[LAK] Be4Mg2SeTe5 [Cm], at 3 GPa (remark: doubtful): electron effective mass = 0.39 m_e